DFT results

According to r²SCAN, Ta₂Au₂Ge [I4/mmm] has a volume per atom of 16.9 Å³/atom.

At the r²SCAN level, Ca₂Cu₅N₃ [Pmm2] shows a volume per atom of 14.8 Å³/atom.

At the r²SCAN+U level, Cu₂O(SeO₄) [C2/m] shows a volume per atom of 12.7 Å³/atom.

At the HSEsol level, Cs₂SnGeCl₆ [R3m] shows a volume per atom of 32.8 Å³/atom.

At the HSE06 level, LiAl₃Si₂N₆ [Pmc2₁] shows a volume per atom of 9.9 Å³/atom.

According to r²SCAN, Li4Mg3HgHf2O10 [C2] has a volume per atom of 10.4 Å³/atom.

At the r²SCAN+rVV10 level, S₄O₄ [Immm] shows a volume per atom of 19.0 Å³/atom.

According to r²SCAN, YGaMoO₆ [Pna2₁] has a volume per atom of 11.4 Å³/atom.

At the r²SCAN level, Ca₃TeSe₂ [Cmcm] shows a volume per atom of 29.7 Å³/atom.

At the r²SCAN level, CuGeC [P-3m1] (spin polarisation off) shows a volume per atom of 12.8 Å³/atom.

According to r²SCAN+rVV10, Cs₂TlMnCl₆ [Fm-3m] has a volume per atom of 29.6 Å³/atom.

According to r²SCAN, Mg5O3 [R3m] has a volume per atom of 12.3 Å³/atom.